Ni at a Σ = 13 (510)[001] symmetric tilt GB in body-centred cubic Mo, areal solute density 1/0.76 nm⁻²; PBEsol (remark: the same calculation in r2SCAN missed its lab check); segregation energy at the most stable site, relative to a substitutional site in bulk Mo (negative = favorable segregation): -1.54 eV